Simulation summary

Compound  Space group  Case  Theory  Remark  Result
ordered Mg₀.₂₅Zn₀.₇₅O  P3m1, #156  under biaxial strain of +2.4% in the (0001) plane  DFT (PBE)  doubtful  average high-frequency dielectric constant 4.461; n_avg (long-wavelength limit, mean over directions) 2.112
Ti₃HfCN₃  Amm2, #38  -  PET-OMat-S (machine-learned potential)  -  volume 10.4 Å³/atom
σ-nickel(II) pyrophosphate  -  under biaxial strain of -2% in the (001) plane  PET-OMat-S (machine-learned potential)  not the ground state  E_strained − E_unstrained 5.300 meV per atom; mean biaxial stress (tension positive) -4.134 GPa
indium fluoride  Pm3̄m, #221  -  PET-MAD-S 1.6 (machine-learned potential)  without LO-TO splitting  highest optical phonon frequency at Γ 560 cm-1
Te₂SO₉  Cmmm, #65  at a pressure of 8 GPa  SevenNet-0 (machine-learned potential)  -  volume 12.7 Å³/atom
W₅Mo₂  I4/mmm, #139  -  EAM (force field)  -  volume 15.9 Å³/atom
TaWS₄  P6̄m2, #187  -  PBE+D3(BJ)  -  bulk modulus B 63 GPa
ordered Na₀.₇₅Rb₀.₂₅F  Cmmm, #65  -  PET-MAD-S 1.6 (machine-learned potential)  -  volume 14.9 Å³/atom
CrCoAs  P4/nmm  -  PET-OMat-S (machine-learned potential)  -  enthalpy of formation -0.11 eV atom⁻¹
ordered Ba₀.₅Sr₀.₅HfO₃  P4/mmm, #123  under biaxial strain of -0.8% in the (110) plane  DFT (PBE)  -  effective mass of electrons 0.45 m_0
KSrCl₃  P4/mbm, #127  -  DFT (PBE)  -  volume 34.1 Å³/atom
trigonal yttrium oxyfluoride  -  -  mBJ  -  effective mass of electrons 1.40 m_0